Computed values

* gallium arsenide [F4̄3m, no. 216], interstitial H at the intrinsic stacking fault on (111), charge +1, relative to its lowest site in the bulk on the polar fault's lower-energy side: r2SCAN (VASP) (remark: not checked against measurements; uncertain by about 0.005 eV from the potential step across the fault) site energy at 4.9 Å from the fault center toward the anion face, next to 1 As 0.012 eV, site energy E_site for a position adjacent to 1 As and offset 5.0 Å from the middle of the fault toward the cation-polar face -0.010 eV, site energy E_site for a position adjacent to 1 As and offset 9.8 Å from the middle of the fault toward the cation-polar face 0.006 eV, site energy E_site for a position adjacent to 1 As and offset 12.1 Å from the middle of the fault toward the cation-polar face 0.515 eV, site energy E_site for a position adjacent to 1 As and offset 13.1 Å from the middle of the fault toward the cation-polar face 0.006 eV